DFT results

the reaction MoO(OH)Br2* → MoO2Br2* + H* on Mo/N-terminated β-Mo2N(001) / rev-vdW-DF2 (remark: this method puts whole depositions too far uphill) / reaction energy E_rxn, non-interacting separate adsorbates: -0.79 eV
N–Rh pair (neutral atoms, isolated), lowest electronic state found, spin-unrestricted / scalar-relativistic r2SCAN / ⟨S**2⟩ at r = 0.45 Å: 2.04 / ⟨S**2⟩ at r = 0.5 Å: 2.01 / ⟨S**2⟩ at r = 0.6 Å: 2.01 / ⟨S**2⟩ at r = 0.7 Å: 0.00 / ⟨S**2⟩ at r = 0.8 Å: 0.00 / ⟨S**2⟩ at r = 0.9 Å: 0.00
one extra La atom in phosphosilicate glass whose P:Si atomic ratio is 1:8, charge +1, Fermi level at mid-gap, mean over cells' lowest sites / r2SCAN meta-GGA (remark: not checked against measurements; the glass is a bond-switching model) / heat of solution relative to bulk La: -3.22 eV / solution energy with a gas-phase La atom as reference: -7.15 eV
the gas-phase reaction Pb(OEt)4 → Pb(OH)(OEt)3 + C2H4 / ωB97M(2)//ωB97M-V (remark: not checked against measurements) / enthalpy of activation at 298 K (one step): 241.5 kJ/mol
Be-substituted wurtzite Al0.67Sc0.33N, 6.25% on cation sites, with 2.08% of N sites vacant to compensate, stress-free, one quasi-random Al29Sc16Be3N47 cell, single domain / r2SCAN meta-GGA (remark: not checked against measurements) / piezoelectric coefficient e33: 2.43 C m⁻² / piezoelectric coefficient e31: -0.64 C m⁻² / piezoelectric coefficient e15: -0.26 C m⁻² / e31,f: -2.06 C m⁻²
amorphous In-Ga-Zn oxide (In:Ga:Zn = 2:1:1), Zn atom (neighbours O at 1.91, 1.91 and 1.98 Å; H at 1.74 Å; nearest metal Zn at 3.03 Å; 1.74 Å from the defect) at an O vacancy holding one H (charge +1; as H on metal; the missing O was bonded to 3 In and 1 Zn; nearest metals Zn at 1.9 Å, In at 2.1 Å, In at 2.5 Å, In at 2.6 Å and Zn at 3.5 Å) / r2SCAN meta-GGA (remark: not checked against measurements; a learned potential made the glass; without the cell's charged background, about 0.2 eV higher per unit of positive charge; with the core hole its sign may differ) / initial-state Zn 1s core-level shift (CLS) from the mean Zn binding energy in the defect-free film: 0.69 eV / initial-state zinc 1s core-electron binding energy minus that of the same atom without the defect: 0.91 eV
pseudomorphic molybdenum on palladium (100), 3 monolayers / r2SCAN+rVV10 (remark: the slab's magnetism may be an artefact) / Φ: 4.55 eV / min. distance, first deposited layer to substrate palladium atoms: 2.71 Å / first-layer Bader charge per atom: 0.36 e / abs(ms) per atom in the topmost layer, Hirshfeld partitioning: 0.01 μ_B / εd − EF (top layer): -0.17 eV
H⁻ production by DEA to gas-phase AlH2F with AlHF as the neutral fragment / B2GP-PLYP-D3(BJ)//ωB97X-D3(BJ) (remark: not checked against measurements) / thermochemical reaction threshold ΔE(0 K): 3.00 eV
post-reaction complex of the gas-phase protolysis Rh(CH2CHCH2)3 + HCl → Rh(CH2CHCH2)2Cl + CH3CHCH2, singlet / ωB97M-V//ωB97X-D3(BJ) (remark: not checked against measurements) / ΔH(298 K) relative to separated reactants: -105.1 kJ/mol
Ru(0001) (clean surface), reaction Hf(OtBu)4 → Hf(OtBu)3* + OtBu* (Hf(OtBu)4 = tetrakis(tert-butoxo)hafnium), 1.57 nm² cell, gas at 10 Pa / transition-state theory on rev-vdW-DF2//r2SCAN+rVV10 (remark: this method missed its lab check on sticking probabilities; a lower path may exist; crowded by its periodic images; the saddle may be that of another motion) / base-10 logarithm of the per-site net rate in s⁻¹ at 150 °C, assuming no competing reactions: 4.1 / base-10 logarithm of the per-site net rate in s⁻¹ at 250 °C, assuming no competing reactions: 3.9 / base-10 logarithm of the per-site net rate in s⁻¹ at 350 °C, assuming no competing reactions: 2.8 / base-10 logarithm of the per-site net rate in s⁻¹ at 450 °C, assuming no competing reactions: 0.1
HfSiO4 with an amorphous structure, reaction Si-O + H2 → Si-H + H-O of one molecule with one Si-O bond, at one 1.61 Å bond picked as typical, with the attacked Si bonded to 4 O, and the leaving O to 2 Si at an angle of 136° to the bond / r2SCAN on r2SCAN+rVV10 geometries (remark: not checked against measurements; a learned potential made the glass; the search is unsure in glasses with a metal) / pre-reaction complex (PRC) formation energy from the free gas molecule and the empty glass host: 0.07 eV
fifth intermediate in the aqueous cleavage of the Si-N bond of Si(NH2)2F-NHSiH3 (a cluster model of silicon nitride) by F⁻, 6 further explicit waters, etchant at 1 mol/L, associative path; at this point: adduct / B3LYP-D4/C-PCM / r(Si–N_leaving): 1.830 Å / d(Si–O) of the new bond: 1.722 Å / angle of the new bond relative to the bond to the leaving group: 94 degrees
T-phase (P42/nmc) Hf0.5Zr0.5O2 (100) film with 10 layers of metal ions and vacuum on both sides, indexed on a 3.6 × 3.6 × 5.2 Å cell, Hf and Zr in alternate planes, bare / r2SCAN+rVV10 (remark: not checked against measurements; it may have no barrier to the lower form; only metastable) / average bond length in cation layer 1 from the surface (averaged over both surfaces): 2.117 Å / average bond length in cation layer 2 from the surface (averaged over both surfaces): 2.134 Å / average bond length in cation layer 3 from the surface (averaged over both surfaces): 2.172 Å / average bond length in cation layer 4 from the surface (averaged over both surfaces): 2.156 Å / average bond length in cation layer 5 from the surface (averaged over both surfaces): 2.163 Å
reaction SiI* → I* + Si* on Ni/Si-terminated NiSi(010) (axes b < a < c) / RPBE//rev-vdW-DF2 (remark: not checked against measurements) / reaction energy E_rxn, non-interacting separate adsorbates: 0.11 eV
Ti–Kr pair (neutral atoms, isolated), lowest electronic state found, relative to the separate atoms / scalar-relativistic LDA (remark: not checked against measurements) / interatomic potential at 1.2 Å: 56.36 eV / interatomic potential at 1.3 Å: 37.95 eV / interatomic potential at 1.4 Å: 25.69 eV / interatomic potential at 1.5 Å: 17.32 eV / interatomic potential at 1.6 Å: 11.54 eV / interatomic potential at 1.8 Å: 4.923 eV
the gas-phase ion-pair formation e⁻ + WO2(OiPr)2 → WO(OiPr)2⁺ + O⁻ + e⁻ / r2SCAN-D4//ωB97X-D3(BJ) (remark: not checked against measurements) / thermochemical reaction threshold ΔE(0 K): 12.50 eV